Calculated properties

Within PET-OMAD-S (machine-learned potential), N$_{\mathrm{i}}$ (q = 0) in Al$_{3}$AuLa in I4mm (relative to the pure elements, supercell of 25 atoms) is found to have a formation enthalpy of -1.38 eV.

A neutral Se-on-Te antisite in Zr2S2SeTe in P3m1 (24-atom cell, from the pure elements) was studied in SevenNet-0 (machine-learned potential) (remark: doubtful: it includes the strain energy of another functional's geometry), where its formation enthalpy equals -0.61 eV.

F$_{\mathrm{i}}$ (q = 0) in cotunnite-type calcium hydride in Pnma (supercell size: 24 atoms, chemical potential limit: Ca-rich) was studied in DFT-PBEsol (remark: doubtful), where its formation enthalpy equals -3.14 eV.

Ti$_{\mathrm{Hf}}$ (q = 0) in TiHfSi$_{4}$ in Amm2 (relative to the pure elements, supercell of 30 atoms) was studied in DFT (r2SCAN) (remark: doubtful: it includes the strain energy of another functional's geometry), where its formation enthalpy equals 0.06 eV.

Ga$_{\mathrm{i}}$ (q = 0) in AlGa$_{2}$P$_{2}$As in P3m1 (relative to the pure elements, supercell of 24 atoms) was studied in DFT-PBEsol (remark: doubtful), where its formation enthalpy equals 3.02 eV.

V$_{\mathrm{O}}$ (q = 0) in zincblende cadmium oxide (supercell size: 32 atoms, chemical potential limit: O-rich) was studied in DFT (LDA) (remark: doubtful: it includes the strain energy of another functional's geometry), where its formation enthalpy equals 2.83 eV.

Within PET-OMat-S (machine-learned potential), H$_{\mathrm{i}}$ (q = 0) in rutile tin dioxide in P4$_{2}$/mnm (supercell size: 24 atoms, chemical potential limit: Sn-rich) is found to have a formation enthalpy of 0.23 eV.

V$_{\mathrm{Ag}}$ (q = 0) in AgAu$_{3}$ in R$\bar{3}$m (supercell size: 32 atoms, chemical potential limit: Au-rich) was studied in MACE-MPA-0 (machine-learned potential), where its formation enthalpy equals 0.51 eV.

V$_{\mathrm{N}}$ (q = 0) (next to 4 Hf and 2 Zr) in ZrHfN$_{2}$ in P4/mmm (-0.8% biaxial (001) strain, 32-atom supercell, elemental reference states) was studied in DFT-PBEsol, where its formation enthalpy equals 3.60 eV.

A neutral Al vacancy in Sc2GaAlO6 in R3 (40-atom cell, from the pure elements) was studied in SevenNet-0 (machine-learned potential), where its formation enthalpy equals 12.04 eV.

Within DFT-PBE, H$_{\mathrm{i}}$ (q = 0) in GaFeLuO$_{4}$ in R3m (relative to the pure elements, supercell of 28 atoms) is found to have a formation enthalpy of 0.31 eV.

A neutral S vacancy (site 5 of 6) in W3MoS6Se2 in Cm (36-atom cell, from the pure elements) was studied in PBE+D3(BJ), where its formation enthalpy equals 3.33 eV.